[rev-vdW-DF2] Li7Sn2 (space group Cmmm), +1.5% uniaxial strain along [010]: theoretical VBM–CBM gap = 0.00 eV
[DFT-r2SCAN] ordered Cd₀.₅Zn₀.₅SnO₂ (space group #99): hole conductivity effective mass (directional harmonic mean) = 0.582 mₑ
[DFT (LDA)] GeSi5 (space group C2/m), -4.5% uniaxial strain along [010], other dimensions held: average nearest-neighbor distance = 2.302 angstrom, minimum first-shell distance around Ge = 2.324 angstrom, distance from Ge to its farthest first-shell neighbor = 2.369 angstrom
[r2SCAN+D3(BJ)] β-tetraphosphorus pentasulfide, shear strain of +5.4% between the [100] and [010] directions (remark: doubtful): electron effective mass m* = 0.84 mₑ